DFT results

At the mBEEF level, AuAg (space group Pmmn) shows a V/N of 17.2 Å³/atom. At the PBEsol level, Ga5AlP6 (space group Pmm2) shows a lowest zone-center optical phonon frequency (negative if imaginary) of 71.44 1/cm, a ⟨ε_∞⟩ of 10.21 and a zero-frequency electronic refractive index (directional average) of 3.195. According to HSE06, BaMgSb (space group I4/mmm) has an elastic stiffness c33 of 62.20 GPa, an elastic stiffness c44 of 17.87 GPa, a Poisson's ratio from the Hill-averaged bulk and shear moduli of 0.216, an aggregate compressional wave velocity V_P of 3.685 km/s, a S-wave velocity of the polycrystalline material of 2.219 km/s and an elastic-constant Debye temperature T_D of 228.2 K. According to PBEsol, Ti5ZnAl4 (space group P4/mmm) has a V/N of 15.6 Å³/atom.